| Compound | Symmetry | System | Theory | Remark | Result |
|---|---|---|---|---|---|
| O vacancy with 2 N in place of 2 O beside it near the interface of amorphous SiO2 on amorphous InGaZnO4 | - | 0.3 Å deep in a-SiO2, measured from interface 1 | TASK | one site in one model; a metastable level in HSE06; involves a charge at which two N have bonded as N2 or its anion; the defect moves or rebonds away from this site; includes a wider rearrangement of the stack; an unsure charge correction; the same calculation in HSE06 missed its lab check | (+4/+3) charge transition level above the VBM of amorphous InGaZnO4 1.49 eV; (+3/+2) charge transition level above the VBM of amorphous InGaZnO4 2.23 eV |
| a single Al adatom on bare TiC(100) | - | - | RPBE | the same calculation in r2SCAN+rVV10 missed its lab check on barriers | activation energy for adatom hopping along the easiest direction 0.414 eV |
| amorphous oxide with a metal composition of In:Ga:Zn = 1:3:2 | - | O atom (bonded to 2 Ga and 1 Zn; 3.95 Å from the defect) at an O vacancy with one H 3.8 Å away (charge -1; as H on metal; the missing O was bonded to 3 Ga; the metals nearest to the vacant site are Ga at 1.4 Å, In at 2.1 Å, Zn at 2.4 Å, Ga at 3.3 Å and Ga at 3.4 Å) | HSE06 on r2SCAN geometries | such values missed their lab check; a learned potential made the glass; metals trap two of the electrons, and in HSE06 such forms are almost never as stable as charge +1 | ¹⁷O quadrupole coupling constant (C_Q) 4.97 MHz |
| SiCl2* → SiCl* + Cl* on C-precovered, Si-terminated Mo3Si(110) (8.9 C/nm²) | - | A = 1.35 nm² | rev-vdW-DF2 | this method missed its lab check on clean surfaces' barriers; the surface itself rearranges; the layer rearranges into a higher form than its reference, and a lower one may exist; the saddle has no imaginary mode on a rigid slab; may include a further rebuilding of the surface | reverse activation barrier from the separately adsorbed products 0.65 eV |
| α-Al2O3 | R-3c | Hg on Al's site, net spin 2 μB at charge +1 and 1 μB at charge 0 | DD-r2SCAN | - | ΔQ (+1/0) 2.09 amu^½ Å; maximum ionic displacement between the +1 and 0 charge states 0.13 Å |
| one Y atom on a free-standing octahedral (1T) PtSe2 monolayer missing one Se atom from the upper face and a nearest Se atom from the lower face | - | - | HSE06+rVV10 on r2SCAN+rVV10 geometries | the same calculation in r2SCAN+rVV10 missed its lab check; a lower state that displaces an atom of the sheet isn't counted | −ΔE_ads at the most stable site, relative to the free atom 7.49 eV; relative energy of the deepest site (zero: adatom on pristine sheet) -2.74 eV |
| conversion of adsorbed Rh(cod) and adsorbed O into adsorbed Rh(cyclo[CCH2CH2CHCHCH2CH2CH]) and adsorbed OH on rhodium(100) | - | cod: 1,5-cyclooctadiene | harmonic transition-state theory on r2SCAN+rVV10//rev-vdW-DF2 | the same calculation in rev-vdW-DF2 missed its lab check on barriers | log10 of the forward rate coefficient in s⁻¹ per surface site at 200 °C, for unit coverages of the reactants 5.6; log10 of the forward rate coefficient in s⁻¹ per surface site at 300 °C, for unit coverages of the reactants 6.7; log10 of the forward rate coefficient in s⁻¹ per surface site at 400 °C, for unit coverages of the reactants 7.5; log10 k_b (s⁻¹ per site, unit coverages) at 300 °C 4.0 |
| perovskite KNbO3 | - | (110) film at -2% biaxial strain, space group Amm2, pseudocubic axes a ≤ b | DFT (PBEsol) | not checked against measurements | unit-cell dimension a 4.002 Å; b-axis length 4.002 Å; unit cell parameter c 3.925 Å; unit-cell volume per formula unit (V/Z) 62.80 Å^3; avg. ∠M–X–M (X = anion linking MX₆ octahedra) 171.8 degrees; largest deviation of α, β or γ from 90° 2.2 degrees |
| β-gallium sesquioxide | C2/m, No. 12 | defect pair of O-site N and Ga-site Ge, charge +1, spin 1/2, on the Ga site with 4 O at a mean 1.84 Å and the O site with 3 Ga at a mean 1.87 Å, about C1 symmetry, nucleus: Ga with 5 O at 1.94 to 2.09 Å and 1 N at 2.01 Å, 2.01 Å from the atom with the most spin | hybrid DFT (HSE06) | the isotropic part lacks core polarization | principal value of A(⁶⁹Ga) closest to zero -78.0 MHz; intermediate-magnitude principal value of the ⁶⁹Ga hyperfine tensor -80.4 MHz; ⁶⁹Ga A-tensor eigenvalue of largest magnitude -83.2 MHz |
| gaseous GeCl2(OMe) | - | name: dichloro(methoxo)germanium | G0W0@ωB97X-D3(BJ)//ωB97X-D3(BJ) | not checked against measurements | vertical ionization energy from occupied level 19 (counted from the HOMO, degenerate levels as one) 22.9 eV; vertical ionization energy from occupied level 20 (counted from the HOMO, degenerate levels as one) 25.0 eV; vertical ionization energy from occupied level 21 (counted from the HOMO, degenerate levels as one) 25.6 eV; vertical ionization energy from occupied level 22 (counted from the HOMO, degenerate levels as one) 31.3 eV |
| amorphous oxide with a metal composition of In:Ga:Zn = 1:3:6 | - | O atom (bonded to 1 In, 1 Ga and 2 Zn; 3.32 Å from the defect) at an O vacancy holding two H (charge 0; as two H on metals; the missing O was bonded to 4 Zn; nearest metals Zn at 1.8 Å, Zn at 2.1 Å, Zn at 2.4 Å, Zn at 2.8 Å and Ga at 3.4 Å) | HSE06 on r2SCAN geometries | such values missed their lab check; a learned potential made the glass | ¹⁷O quadrupole coupling constant (C_Q) -3.56 MHz |
| β-Si3N4 (0001) facet functionalized with OH at 6.0/nm² and NH at 6.0/nm² | - | N atom (in C12H33HfN4; bonded to 2 C and Hf; one of 3 alike) of reacted Hf(NEtMe)4 (turned into C12H33HfN4 (with H from the slab, on O)), at a coverage of 0.67/nm² | r2SCAN ΔSCF on r2SCAN+rVV10 geometries | its lab check passed, but had no case like this; the surface is metastable, as it has a lower form; other products may be lower | N 1s BE (vs. E_vac of the adsorbate-free surface, one-point calibration to experiment) 403.12 eV; N 1s relative binding energy (substrate line set to zero) 0.30 eV; initial-state contribution to the N 1s core-level shift relative to the substrate peak 0.10 eV; screening component of the substrate-referenced nitrogen 1s binding-energy shift 0.20 eV |
| anatase-type TiO2 with Ti-site co-doping by 1 In and 1 Sb per 16 formula units | - | most stable arrangement identified, P1 cell fully relaxed at 0 GPa | r2SCAN+rVV10 | not checked against measurements | normalized projection of the VBM onto O atoms 0.95; Ti contribution to the conduction band minimum 0.97 |
| zirconium(IV) silicate | I41/amd, No. 141 | Zr vacancy defect, spin magnetic moments of 0 and 1 μB in charge states -2 and -3, respectively | DFT (r2SCAN) | one charge is never the lowest (negative U) | ΔQ (-2/-3) 6.39 amu^½ Å; maximum ionic displacement between the -2 and -3 charge states 0.94 Å |
| amorphous oxide with a metal composition of In:Ga:Zn = 3:2:1 | - | In atom (with a share of the trapped electrons; neighbours O at 2.17, 2.24, 2.26, 2.27 and 2.31 Å; nearest metal In at 3.09 Å; 1.74 Å from the defect) at an O vacancy (charge 0; the missing O was bonded to 2 In and 1 Ga; nearest metals In at 1.7 Å, In at 1.9 Å, Ga at 2.6 Å, Ga at 3.1 Å and Ga at 3.4 Å) | DFT (r2SCAN) | not checked against measurements; a learned potential made the glass; with the core hole its sign may differ | In 1s binding energy shift in the initial-state approximation, relative to the In mean in the pristine film 0.07 eV; In 1s BE shift (initial state only, same atom, defective minus pristine) 0.34 eV |
| gas-phase silyl group transfer between IrCl(CO)3 and SiH2Cl2 producing Ir(SiHCl2)(CO)3 and HCl | - | - | PW6B95-D3(BJ)//ωB97X-D3(BJ) | not checked against measurements | ΔH of reaction at 298 K 22.0 kJ mol⁻¹ |